Computed values

| Crystal | Space group | Case | Method | Calculated E_gap [eV] |
|---|---|---|---|---|
| SrLa2Ag3Au3 | P-62m | on the lattice of SrLa2Cu3Ag3 | DFT (r2SCAN) | 0.00 |